When hexagonal Ru2B3 (No. 194) is calculated with HSE06, the formation energy per atom is -0.45 eV per atom.
We ran SCAN on tetragonal LuLi2GaS4 (No. 82) (remark: doubtful: it includes the strain energy of another functional's geometry) and found that its formation energy per atom is -1.51 eV per atom.
We ran WC on tetragonal Rb4OCl2 (No. 139) (remark: doubtful: it includes the strain energy of another functional's geometry) and found that its formation energy per atom is -1.53 eV per atom.
When monoclinic Na2LiTl2Br5 (No. 12) is calculated with BEEF-vdW, the formation energy per atom is -1.43 eV per atom.
We ran PBEsol on trigonal InGaAlN3 (No. 156) and found that its formation energy per atom is -0.62 eV per atom.
When Mg2NH (R-3m) is calculated with SCAN, the formation energy per atom is -0.69 eV per atom.
We ran PET-OMAD-S (machine-learned potential) on tetragonal Li3Zn (No. 123) and found that its formation energy per atom is -0.07 eV per atom.
We ran PBEsol on Al5P4As (Imm2) and found that its formation energy per atom is -0.54 eV per atom.
When rhombohedral YAgOS (No. 166) is calculated with PBEsol, the formation energy per atom is -2.01 eV per atom.
When monoclinic Sc2SnSe4 (No. 12) is calculated with LDA, the formation energy per atom is -1.32 eV per atom.
When cubic SrAg5 (No. 216) is calculated with mBEEF, the formation energy per atom is -0.19 eV per atom.
When trigonal GeSi2 (No. 156) is calculated with HSE06 (remark: doubtful: it includes the strain energy of another functional's geometry), the formation energy per atom is 0.01 eV per atom.